PtSbSe4 (#12) by r2SCAN+rVV10 => states at the Fermi level 0.58 per eV per atom